Calculated properties

| crystal | symmetry | theory | volume [Å³ per atom] |
|---|---|---|---|
| Na2ZnSnTe4 | I-4 | HISS+SOC | 35.8 |